Q: What does r²SCAN+rVV10//rev-vdW-DF2 give for atomic bromine adsorbed as a layer on Si-terminated NbSi$_{2}$(10$\bar{1}$2) (A = 1.53 nm²) (remark: not checked against measurements; the surface itself rearranges; may be far too high, as forms that rebuild the surface were set aside)?
A: The E$_{f}$ per adsorbate at 10.4 nm⁻² (average, referenced to Br$_{2}$(g)) is -1.48 eV.

Task: estimate the RPBE//rev-vdW-DF2 result for an adlayer of CH3CH(CH2)CH3 on Al/Rh-terminated RhAl(110) (1.01 nm² cell) (remark: not checked against measurements; a forced packing, past saturation).
Answer: E$_{f}$ per adsorbate at 6.9 nm⁻² (average, referenced to CH$_{4}$(g) and H$_{2}$(g)) 5.79 eV